Simulation summary

| crystal | case | functional | remark | ionization potential [eV] |
|---|---|---|---|---|
| SnSe | sheet | LDA | doubtful: the k-points may have missed a band edge, or a crossing of bands | 4.48 |
| MoTeSe | nanosheet | rev-vdW-DF2 | - | 5.08 |
| ScTeCl | nanosheet, on the lattice of GaTeCl | rSCAN | - | 7.51 |
| ZrPtS4 | nanosheet, +1% uniaxial strain in its plane, at right angles to a shortest lattice vector | HSE06@PBE | - | 6.44 |
| VSeTe | nanosheet, +3% uniaxial strain along a shortest lattice vector, other dimensions held | r²SCAN+rVV10 | - | 5.67 |
| CdMnCl4 | sheet, +1.2% biaxial strain in its plane | PBEsol+U | - | 7.40 |
| PdPtSe2S2 | nanosheet | HSE06@PBE | - | 5.97 |
| AlNbAs2Br2 | sheet | HSE06@PBE | doubtful | 5.52 |
| ordered In0.75Ga0.25Te | nanosheet, -1.5% biaxial strain in its plane | PBE | doubtful | 5.47 |
| Cu2MoS4 | nanosheet | LDA | - | 5.90 |
| WTe2 | nanosheet, -0.8% uniaxial strain in its plane, at right angles to a shortest lattice vector | PBEsol | - | 4.75 |
| ordered In0.75Ga0.25Se0.75S0.25 | nanosheet, +1.2% biaxial strain in its plane | PBEsol | doubtful | 5.88 |